Calculations on the Si–N complex (Si_Ga–Nᵢ) in wurtzite GaN in P6₃mc (charge +1, spin 1/2, about Cs symmetry, nucleus: Ga with 4 N at 1.90 to 1.92 Å, 1.9 Å from the atom with the most spin, mean of 2 alike) with PBEsol on HSE06 geometries yield a nuclear quadrupole coupling constant (NQCC) of gallium-69 of 18.4 MHz and a N↑ − N↓ in the atom's Voronoi cell of -0.002 electrons.
Calculations on the reaction Si-CH3 + HBr → Si-Br + CH4 of one molecule with one Si-CH3 bond in organosilicate glass (SiCOH) with one methyl group to three Si (modelled as Si30C10O55H30) (at one 1.84 Å bond picked for a low product, with the attacked Si bonded to 3 O and 1 C, and the leaving C to 3 H and 1 Si at angles of 111°, 111° and 111° to the bond) with transition-state theory on r2SCAN+rVV10 (remark: not checked against measurements; the glass is a bond-switching model; no tunnelling or back reaction) yield a log10 of the pre-exponential factor in s⁻¹ at 900 °C, including the zero-point contribution of 11.6.
Calculations on RuF₅ + HI → RuF₄I + HF (gas-phase protonolysis) with PBE0-D3(BJ)//ωB97X-D3(BJ) (remark: the same calculation in ωB97M-V missed its lab check on transition metals' reaction enthalpies) yield a reaction enthalpy ΔH_r (298 K) of -119.7 kJ/mol.
With rev-vdW-DF2 with HSE06 band edges, we obtain for a Si dopant on an O site (Si_O) in rhombohedral perovskite AlLaO₃ (using elemental reference phases for the atomic chemical potentials) (remark: an unsure finite-size correction; not checked against measurements) a formation energy with the Fermi level at midgap of 9.81 eV and a ground-state defect charge for E_F − E_V = E_g/2 of 4 e.
Calculations on the reaction O-H* + Ti(NMe2)4 → O-Ti(NMe2)3* + HNMe2 (first ligand exchange) on 4H-SiC(0001) with 1 ML OH (one per top Si atom) (0.98 nm² slab cell) with r2SCAN+rVV10 (remark: on the hexagonally stacked one of this polytype's two terraces) yield a Bader charge of the reacting O atom at the transition state of -1.53 e, a Bader charge of the reacting H atom at the transition state of 0.59 e, a Bader charge of the reacting Ti atom at the transition state of 2.05 e and a Bader charge of the reacting N atom at the transition state of -1.20 e.
With PBEsol, we obtain for scandium-doped rocksalt Zn₀.₆₇Mg₀.₃₃O, dopant site fraction 4.17%, compensating cation-vacancy site fraction 2.08% (zero external stress, random alloy modelled by one Zn₂₉Mg₁₆Sc₂O₄₈ SQS) (remark: not checked against measurements) an a-axis lattice constant of 4.255 angstrom.
Calculations on Si_Mg-doped MgZnO₂ (Pmc21) at 6.25% site fraction, 1.3×10²¹ Si/cm³ (ordered alloy, neutral dopants in a periodic supercell, undoped r2SCAN lattice parameters, without SOC) with HSE06 on r2SCAN geometries (remark: not checked against measurements) yield a band velocity at the Fermi surface normalized to the undoped band's (corrected for the dopant array's band folding) of 1.03, a Bloch character of the unfolded band at the Fermi energy of 89 %, a Si-projected weight of the band at E_F of 1.5 % and a fraction of the band on the replaced host atom prior to doping, at the Fermi surface of 0.6 %.
Calculations on the (011̄2) surface plane of Al₃Ir in P6₃/mmc (aluminum atom 0.72 Å under the outermost atom of a relaxed 16.0 Å Na₃As-type slab, 1×1 surface unit cell, cut between layers 0.89 Å apart, iridium and aluminum exposed on each face) with r²SCAN yield an out-of-plane displacement Δz from the bulk site (positive outward) of 0.01 angstrom, a displacement parallel to the surface from the ideal bulk site of 0.08 angstrom, a Bader effective charge Q of 1.34 e and a nearest Al–Ir separation of 2.496 angstrom.